Calculated properties

crystal  system  functional  remark  result
amorphous GaZnO_x (Ga/Zn = 1/1)  Zn atom (with a share of the trapped electrons; neighbours O at 1.92, 1.96 and 2.11 Å; nearest metal Ga at 2.42 Å; 2.41 Å from the defect) at interstitial H (charge -1; as a hydroxyl; nearest metals Zn at 2.4 Å, Zn at 2.5 Å, Ga at 2.6 Å, Ga at 2.7 Å and Zn at 2.7 Å)  LAK ΔSCF on r²SCAN geometries  not checked against measurements; a learned potential made the glass; metals trap two of the electrons; includes a lasting rearrangement of the glass; without the cell's charged background, about 0.2 eV higher per unit of positive charge  XPS chemical shift ΔEb of the Zn 2p level relative to its mean in the defect-free film -0.43 eV
amorphous In-Zn oxide (In:Zn = 1:3)  nearest metal to an H on metal at an O vacancy holding two H (charge 0)  HSE06 ΔSCF on r²SCAN geometries  not checked against measurements; a learned potential made the glass; some sites include a lasting rearrangement of the glass  ΔEB(Zn 2p) relative to the Zn average in the defect-free film (mean of 11 sites where the atom is Zn) 0.16 eV; minimum Zn 2p core-level binding-energy shift over 11 Zn sites (relative to the Zn mean in the defect-free film) -0.33 eV; Zn 2p BE shift vs. the defect-free film's Zn mean (highest of 11 sites occupied by Zn) 0.49 eV; site-to-site variation (1σ) in the Zn 2p core-level shift across the 11 sites where the atom in question is Zn 0.21 eV
amorphous InZnO_x (In/Zn = 1/5)  Zn atom (neighbours O at 1.88, 1.93, 2.04 and 2.09 Å; nearest metal Zn at 2.81 Å), defect-free, quenched sample 5  r²SCAN ΔSCF  not checked against measurements; a learned potential made the glass  XPS chemical shift ΔEb of the Zn 2p level relative to its mean in the defect-free film 0.24 eV
amorphous GaZnO_x (Ga/Zn = 1/2)  Zn atom (with a share of the trapped electrons; neighbours O at 1.97, 2.00 and 2.03 Å; nearest metal Ga at 2.37 Å; 2.61 Å from the defect) at interstitial H (charge -1; as a hydroxyl; nearest metals Zn at 2.4 Å, Zn at 2.5 Å, Zn at 2.6 Å, Zn at 2.6 Å and Ga at 3.2 Å)  HSE06 ΔSCF on r²SCAN geometries  not checked against measurements; a learned potential made the glass; metals trap two of the electrons, and in HSE06 such forms are almost never as stable as charge +1; includes a lasting rearrangement of the glass; without the cell's charged background, about 0.2 eV higher per unit of positive charge  XPS chemical shift ΔEb of the Zn 2p level relative to its mean in the defect-free film -0.48 eV
amorphous In-Ga-Zn oxide (In:Ga:Zn = 2:1:2)  Zn atom (with a share of the trapped electrons; neighbours O at 2.10, 2.13, 2.15 and 2.27 Å; nearest metal Ga at 2.61 Å; 1.92 Å from the defect) at an O vacancy (charge 0; the missing O was bonded to 2 Ga and 1 Zn; nearest metals Ga at 1.3 Å, Zn at 1.9 Å, Ga at 2.7 Å, Zn at 2.8 Å and In at 3.4 Å)  LAK ΔSCF on r²SCAN geometries  not checked against measurements; a learned potential made the glass; includes a lasting rearrangement of the glass  XPS chemical shift ΔEb of the Zn 2p level relative to its mean in the defect-free film -0.12 eV
amorphous InGaZnO_x (In/Ga/Zn molar ratio 3/1/1)  Zn atom (neighbours O at 1.94, 2.00, 2.15 and 2.17 Å; H at 1.68 Å; nearest metal In at 2.88 Å; 1.45 Å from the defect) at an O vacancy holding one H (charge +1; as H on metal; the missing O was bonded to 2 In and 2 Zn; nearest metals Zn at 1.5 Å, In at 2.2 Å, In at 2.3 Å, Zn at 2.3 Å and Zn at 3.4 Å)  HSE06 ΔSCF on r²SCAN geometries  not checked against measurements; a learned potential made the glass; without the cell's charged background, about 0.2 eV higher per unit of positive charge  XPS chemical shift ΔEb of the Zn 2p level relative to its mean in the defect-free film 0.00 eV
amorphous In-Ga-Zn oxide (In:Ga:Zn = 1:1:4)  Zn atom (with a share of the trapped electrons; neighbours O at 1.98, 1.98 and 2.16 Å; nearest metal Zn at 2.51 Å; 1.51 Å from the defect) at an O vacancy (charge 0; the missing O was bonded to 1 In and 3 Zn; nearest metals Zn at 1.5 Å, Zn at 1.6 Å, Zn at 1.6 Å, In at 2.4 Å and Zn at 3.6 Å)  r²SCAN ΔSCF  not checked against measurements; a learned potential made the glass  XPS chemical shift ΔEb of the Zn 2p level relative to its mean in the defect-free film 0.46 eV
amorphous InGaZnO_x (In/Ga/Zn molar ratio 1/1/2)  Zn atom (neighbours O at 1.90, 1.99, 2.04 and 2.04 Å; nearest metal Ga at 2.62 Å; 2.44 Å from the defect) at interstitial H (charge +1; as a hydroxyl; nearest metals Zn at 2.4 Å, Zn at 2.6 Å, Zn at 2.8 Å, Ga at 2.9 Å and In at 3.0 Å)  HSE06 ΔSCF on r²SCAN geometries  not checked against measurements; a learned potential made the glass; includes a lasting rearrangement of the glass; without the cell's charged background, about 0.2 eV higher per unit of positive charge  XPS chemical shift ΔEb of the Zn 2p level relative to its mean in the defect-free film 0.37 eV
amorphous HfO2 on amorphous In3GaZn2O8  Zn atom (bonded to 2 O at 1.96 to 2.06 Å and 1 Hf at 3.06 Å; 1.5 Å from the defect's centre; 1.0 Å into the amorphous In3GaZn2O8 from the interface) at an O vacancy (charge 0; 0.1 Å into the amorphous HfO2 from the interface) in a stack  r²SCAN ΔSCF on HSE06 geometries  atoms' shifts narrowly missed their lab check; one small model of the interface  Zn 2p binding energy shift relative to the average inside the defect-free amorphous In3GaZn2O8 -0.53 eV
amorphous In-Ga-Zn oxide (In:Ga:Zn = 1:3:6)  metal atom (of those within 4 Å) whose 1s level changes most at an O vacancy (charge +2)  HSE06 ΔSCF on r²SCAN geometries  not checked against measurements; a learned potential made the glass; without the cell's charged background, about 0.2 eV higher per unit of positive charge; some sites aren't minima in HSE06; some sites include a lasting rearrangement of the glass  ΔEB(Zn 2p) relative to the Zn average in the defect-free film (mean of 24 sites where the atom is Zn) 0.71 eV; minimum Zn 2p core-level binding-energy shift over 24 Zn sites (relative to the Zn mean in the defect-free film) -0.56 eV; Zn 2p BE shift vs. the defect-free film's Zn mean (highest of 24 sites occupied by Zn) 1.42 eV; Zn 2p core-level shift (CLS) averaged over the 17 sites with 3 O as bonded neighbours and referenced to the mean Zn binding energy in the defect-free film 0.89 eV; Zn 2p core-level shift (CLS) averaged over the 7 sites with 4 O as bonded neighbours and referenced to the mean Zn binding energy in the defect-free film 0.27 eV
cubic ZnS  phosphorus incorporated on the sulfur sublattice (PS), charge -1, atom: Zn with 1 P at 2.26 Å and 3 S at 2.37 to 2.38 Å, 2.3 Å from the defect  PBEsol ΔSCF on r²SCAN geometries  such values missed their lab check, which had only other elements  ΔEB(Zn 2p) relative to the perfect crystal -0.84 eV